## the reaction HCOOH* → HCOO* + H* on Mo(321) precovered with 5.4 I per nm², 1.11 nm² cell
rev-vdW-DF2 results
O–H distance in the transition state, breaking bond: 1.23 Å
imaginary frequency of the transition state (magnitude, rigid slab): 1167 cm^-1
transition-state net Bader charge of the adsorbate: -0.44 e
ZPE(TS) − ZPE(reactant state): -0.13 eV

## germanium in Fd-3m, No. 227, ordered substitutional alloy with Ga occupying 1/16 of the Ge sites, electrically neutral F-43m cell of Ge15Ga, shear loading along [11-2] on (111), fully relaxed apart from the imposed shear
PBEsol results
remark: not checked against measurements; earlier instabilities weren't tested
ideal shear strength (ISS) taken as the first peak in true stress: 4.74 GPa
engineering shear strain γm corresponding to the stress maximum: 24.5 %
solute-induced relative change in the ideal shear strength (ISS) of the host: 0.2 %

## Nb2N in P-31m, Sc migration by the vacancy mechanism, on Nb's site, paired with a vacancy of Nb
optB86b-vdW on r2SCAN geometries results
remark: not checked against measurements; activation energies built on it missed their lab check
migration barrier within the (001) plane: 3.11 eV
upper bound on the 3D migration barrier: 3.60 eV
highest transition-state energy among the impurity hops, referenced to the ground-state impurity–vacancy complex: 2.29 eV

## hydrogen interstitial (H_i) in a-In-Al-Zn-O with In:Al:Zn = 3:1:2, averaged over samples, EF at the CBM, relative to ½H2
DD-PBE0 results
remark: a learned potential made the glass; the activation energy is too high, to judge by measurements on In-Ga-Zn oxides
E_f + Em (lowest formation energy, long-range migration barrier), q = +1: 0.62 eV